First-principles data

[PBEsol on rescaled r2SCAN geometries] Ru (space group P63/mmc), cleavage through a sheet of Pb on Ru sites in the (0001) plane, 3.95 Pb per nm² or 1 per 4 primitive cells of the plane, neutral cell, cut between atomic planes 2.13 Å apart (remark: not checked against measurements; may be of another magnetic state): relaxed cleavage energy (sum over both faces) = 3.85 J/m²
[PBEsol on rescaled r2SCAN geometries] iridium (space group Fm-3m), brittle cleavage on a (111) plane containing an interstitial hydrogen layer, 5.21 H atoms/nm² (1 per 3 primitive surface cells), charge-neutral supercell, cleaved between atomic layers 2.22 Å apart (remark: not checked against measurements): relaxed cleavage energy (sum over both faces) = 4.13 J/m²